DFT results

Within DFT (r2SCAN), the point defect Sc_Zn in zinc-blende ZnS (F-43m, No. 216) (charge +1, atom: S with 3 Zn at 2.38 Å and 1 Sc at 2.44 Å, 2.4 Å from the defect) is found to have a Bader charge of S (ground state) of -1.05 e and a change in the Bader charge of S (from the perfect crystal) of -0.11 e.